Calculated properties

GdPtAs [P6₃/mmc, no. 194] was studied in DFT (r2SCAN), where its density equals 11.47 g/cm³, its energy above competing phases equals -59 meV/atom, its cohesive energy equals 5.55 eV/atom and its states at Fermi level equals 0.19 per eV per atom.

RbPb2ClF4 [P4/mmm] was studied in PBEsol, harmonic, where its lowest optical phonon at Γ (negative if imaginary) by PBEsol equals 27 cm⁻¹, its highest phonon at Γ without the LO shift by PBEsol equals 335 cm⁻¹, its lowest phonon among the waves that double the cell (negative if imaginary) by PBEsol equals 8 cm⁻¹, its most imaginary phonon (negative, or 0 if there is none) by PBEsol equals 0 cm⁻¹, its top of the phonon spectrum by PBEsol equals 355 cm⁻¹ and its mean phonon frequency by PBEsol equals 155 cm⁻¹.

Within r2SCAN+rVV10, K3LiTi4O10 [Cmcm] is found to have a net magnetic moment of 0.00 μB per atom.

Within DFT (PBE), Ba₅I₈Cl₂ [C2/m, no. 12] is found to have a volume of 49.0 Å³ per atom.

CdCrO₃(SO₄) [P1̄, no. 2] was studied in DFT (r2SCAN), where its shear modulus equals 9 GPa and its Young's modulus equals 22 GPa.

Within hybrid DFT (HSE06), ScTeBr [R3m, no. 160] is found to have a calculated least direct gap of 2.53 eV.

Within HSE06 under pressure (with r2SCAN's cells and pressures), Cs₃OCl [Cmcm, no. 63] is found to have a HSE06 gap's slope with the logarithm of the volume of -2.28 eV and a least direct HSE06 gap's slope with the logarithm of the volume of -2.12 eV.

Within r2SCAN+rVV10, Bi₂MnO₃F₃ [P1̄, no. 2] (remark: the magnetic order is undecided) is found to have a net magnetic moment of 0.44 μB per atom.

Within DFT (r2SCAN), PbNbS₃ [P2, no. 3] is found to have a density of 5.51 g/cm³, an energy above competing phases of 33 meV/atom, a cohesive energy of 4.59 eV/atom and a states at Fermi level of 0.35 per eV per atom.

CuNi(BO3)F [Pc] was studied in r2SCAN+U, where its volume equals 9.6 Å³ per atom.

Ni₂Ga [P6₃/mmc, no. 194] was studied in DFT (PBE), where its net magnetic moment equals 0.00 μB per atom.

Within DFT (r2SCAN), PbCdF₄ [P4/mmm, no. 123] is found to have a shear modulus of 26 GPa and a Young's modulus of 72 GPa.